DFT results

1. orthorhombic Sr3ZnAl4 (space group Pmmn): phonons alone in r2SCAN, at 300 K conduction-electron mean free path at room temperature calculated with r2SCAN plus any correction for spin-orbit interaction 13.8 nm, electron-phonon resistivity ρe-ph at room temperature 37.85 μΩ·cm
2. tetragonal CuIn2Se4 (space group I-4): phonons alone in r2SCAN, at 300 K conduction-electron mean free path at room temperature calculated with r2SCAN plus any correction for spin-orbit interaction 4.3 nm, electron-phonon resistivity ρe-ph at room temperature 67.30 μΩ·cm
3. hexagonal Pt2InBi (space group P-6m2): the Boltzmann equation for a metal (on r2SCAN's electron-phonon coupling, with PBEsol's spin-orbit correction) conduction-electron mean free path at room temperature calculated with r2SCAN plus any correction for spin-orbit interaction 8.5 nm, resistivity due to phonon scattering at room temperature, calculated with the r2SCAN functional and any correction for spin-orbit interaction 16.03 μΩ·cm, r2SCAN square-wire resistivity ρ (w = 8 nm, T = 300 K, any SOC correction included) 23.1 μΩ·cm, electron Drude lifetime τD at room temperature from r2SCAN, with spin–orbit correction if any 9.1 fs, ratio of the resistivity along the least conductive direction to that along the most conductive 2.58, ρph(300 K) along the most conductive axis 12.75 μΩ·cm
4. tetragonal Nb3Ru5B2 (space group P4/mbm): phonons alone in r2SCAN, at 300 K conduction-electron mean free path at room temperature calculated with r2SCAN plus any correction for spin-orbit interaction 5.8 nm, resistivity due to phonon scattering at room temperature, calculated with the r2SCAN functional and any correction for spin-orbit interaction 101.82 μΩ·cm
5. hexagonal NaTaB4 (space group P6/mmm): the Boltzmann equation for a metal (on r2SCAN's electron-phonon coupling, with PBEsol's spin-orbit correction) conduction-electron mean free path at room temperature calculated with r2SCAN plus any correction for spin-orbit interaction 41.9 nm, electron-phonon resistivity ρe-ph at room temperature 10.63 μΩ·cm, r2SCAN square-wire resistivity ρ (w = 8 nm, T = 300 K, any SOC correction included) 34.0 μΩ·cm, electron Drude lifetime τD at room temperature from r2SCAN, with spin–orbit correction if any 53.9 fs, resistivity along the most resistive direction divided by that along the least resistive (r²SCAN, any spin-orbit correction included) 7.27, phonon-limited resistivity at room temperature along the most conductive direction (r2SCAN, with any spin-orbit correction) 7.57 μΩ·cm
6. LiHfPd (space group P4/nmm): the Boltzmann equation for a metal (on r2SCAN's electron-phonon coupling, with PBEsol's spin-orbit correction) conduction-electron mean free path at room temperature calculated with r2SCAN plus any correction for spin-orbit interaction 11.9 nm, electron-phonon resistivity ρe-ph at room temperature 19.72 μΩ·cm, r2SCAN square-wire resistivity ρ (w = 8 nm, T = 300 K, any SOC correction included) 37.6 μΩ·cm, electron Drude lifetime τD at room temperature from r2SCAN, with spin–orbit correction if any 19.9 fs, resistivity along the most resistive direction divided by that along the least resistive (r²SCAN, any spin-orbit correction included) 1.34, phonon-limited resistivity at room temperature along the most conductive direction (r2SCAN, with any spin-orbit correction) 18.05 μΩ·cm
7. tetragonal Pt8Zn (space group I4/mmm): the Boltzmann equation for a metal (on r2SCAN's electron-phonon coupling, with PBEsol's spin-orbit correction) conduction-electron mean free path at room temperature calculated with r2SCAN plus any correction for spin-orbit interaction 4.6 nm, resistivity due to phonon scattering at room temperature, calculated with the r2SCAN functional and any correction for spin-orbit interaction 19.52 μΩ·cm, r2SCAN square-wire resistivity ρ (w = 8 nm, T = 300 K, any SOC correction included) 25.8 μΩ·cm, electron Drude lifetime τD at room temperature from r2SCAN, with spin–orbit correction if any 9.9 fs, ratio of the resistivity along the least conductive direction to that along the most conductive 1.14, ρph(300 K) along the most conductive axis 17.96 μΩ·cm
8. orthorhombic NbTe3 (space group Cmcm): the Boltzmann equation for a metal (on r2SCAN's electron-phonon coupling, with PBEsol's spin-orbit correction) conduction-electron mean free path at room temperature calculated with r2SCAN plus any correction for spin-orbit interaction 4.4 nm, resistivity due to phonon scattering at room temperature, calculated with the r2SCAN functional and any correction for spin-orbit interaction 67.05 μΩ·cm, r2SCAN square-wire resistivity ρ (w = 8 nm, T = 300 K, any SOC correction included) 38.3 μΩ·cm, electron Drude lifetime τD at room temperature from r2SCAN, with spin–orbit correction if any 9.1 fs, ratio of the resistivity along the least conductive direction to that along the most conductive 13.74, ρph(300 K) along the most conductive axis 31.13 μΩ·cm
9. Er2CuSe (space group Cmcm): phonons alone in r2SCAN, at 300 K conduction-electron mean free path at room temperature calculated with r2SCAN plus any correction for spin-orbit interaction 5.2 nm, electron-phonon resistivity ρe-ph at room temperature 48.03 μΩ·cm
10. orthorhombic BaPd2Al (space group Pmmn): phonons alone in r2SCAN, at 300 K conduction-electron mean free path at room temperature calculated with r2SCAN plus any correction for spin-orbit interaction 13.4 nm, electron-phonon resistivity ρe-ph at room temperature 15.54 μΩ·cm
11. Th2Cu5Al5 (space group Pmmm): the Boltzmann equation for a metal (on r2SCAN's electron-phonon coupling, with PBEsol's spin-orbit correction) conduction-electron mean free path at room temperature calculated with r2SCAN plus any correction for spin-orbit interaction 10.8 nm, electron-phonon resistivity ρe-ph at room temperature 22.27 μΩ·cm, r2SCAN square-wire resistivity ρ (w = 8 nm, T = 300 K, any SOC correction included) 42.7 μΩ·cm, electron Drude lifetime τD at room temperature from r2SCAN, with spin–orbit correction if any 16.8 fs, resistivity along the most resistive direction divided by that along the least resistive (r²SCAN, any spin-orbit correction included) 1.17, phonon-limited resistivity at room temperature along the most conductive direction (r2SCAN, with any spin-orbit correction) 21.17 μΩ·cm
12. MnP-type rhodium germanide: phonons alone in r2SCAN, at 300 K conduction-electron mean free path at room temperature calculated with r2SCAN plus any correction for spin-orbit interaction 3.6 nm, resistivity due to phonon scattering at room temperature, calculated with the r2SCAN functional and any correction for spin-orbit interaction 41.29 μΩ·cm
13. orthorhombic Y2Si (space group Cmcm): phonons alone in r2SCAN, at 300 K conduction-electron mean free path at room temperature calculated with r2SCAN plus any correction for spin-orbit interaction 10.0 nm, resistivity due to phonon scattering at room temperature, calculated with the r2SCAN functional and any correction for spin-orbit interaction 61.30 μΩ·cm
14. Ti5Si2C3 MAX phase: phonons alone in r2SCAN, at 300 K conduction-electron mean free path at room temperature calculated with r2SCAN plus any correction for spin-orbit interaction 9.9 nm, resistivity due to phonon scattering at room temperature, calculated with the r2SCAN functional and any correction for spin-orbit interaction 18.39 μΩ·cm
15. Nb3Al2C (space group P4132): phonons alone in r2SCAN, at 300 K conduction-electron mean free path at room temperature calculated with r2SCAN plus any correction for spin-orbit interaction 5.2 nm, resistivity due to phonon scattering at room temperature, calculated with the r2SCAN functional and any correction for spin-orbit interaction 71.83 μΩ·cm
16. B2 IrAl: the Boltzmann equation for a metal (on r2SCAN's electron-phonon coupling, with PBEsol's spin-orbit correction) conduction-electron mean free path at room temperature calculated with r2SCAN plus any correction for spin-orbit interaction 95.0 nm, resistivity due to phonon scattering at room temperature, calculated with the r2SCAN functional and any correction for spin-orbit interaction 4.50 μΩ·cm, r2SCAN square-wire resistivity ρ (w = 8 nm, T = 300 K, any SOC correction included) 42.1 μΩ·cm, electron mean free time in the Drude model at room temperature 68.9 fs, resistivity along the most resistive direction divided by that along the least resistive (r²SCAN, any spin-orbit correction included) 1.00, phonon-limited resistivity at room temperature along the most conductive direction (r2SCAN, with any spin-orbit correction) 4.50 μΩ·cm